formula, space group, functional, average volume per atom [Å³ per atom]
CrMn2FeN, P4/mmm, r2SCAN, 12
Au(O2)Cl, C2/c, r2SCAN+rVV10, 19